First-principles data

Q: What does r²SCAN+rVV10 give for a free-standing (100) slab of tetragonal (P42/nmc) HfO₂ with 8 cation layers (indexed on a 3.6 × 3.6 × 5.2 Å cell, with 1 H2O taken up on each face per 37 Å² cell) (remark: not checked against measurements; it may have no barrier to the lower form; sensitive to the arrangement of H; only metastable)?
A: The eff. coordination no., cation layer 7 from the higher-vacuum-level side is 7.0 and the eff. coordination no., cation layer 8 from the higher-vacuum-level side is 5.9.